[HSE06] In2 Se6 Zn3 (space group R3): calculated energy gap = 1.88 eV
[GGA-PBEsol] B32 C16 Fe1 La16 Pd31 (space group I4̄2m): calculated energy gap = 0.00 eV